Computed values

At the r2SCAN level, a neutral vacant O site (site 4 of 8) in ordered Hf₀.₂₅Ti₀.₇₅O₂ (space group Cm, No. 8) (36-atom supercell, referenced to the pure elements) (remark: doubtful: it includes the strain energy of another functional's geometry) shows a defect formation energy of 6.17 eV.
At the PBEsol level, a neutral Mo vacancy (next to 6 S) in Mo2S3Se (space group P3m1) (24-atom cell, from the pure elements) (remark: doubtful: it includes the strain energy of another functional's geometry) shows a defect formation energy of 6.95 eV.